Computed values

ReMoSe4 (P21/m)
functional: DFT (PBE)
remark: doubtful: it includes the strain energy of another functional's geometry
ΔHf: -0.39 eV per atom